First-principles data

## a Ge vacancy near the interface of SiO2 on Ge(001), 0.8 Å into the Ge from interface 1, at a site bonded to 2 Ge + 2 O
hybrid DFT (HSE06) results
remark: one site in one model; the defect moves or rebonds away from this site; this method missed its lab check
isotropic Ge-73 hyperfine coupling constant of the atom with the largest spin density, charge state -3: -251.5 MHz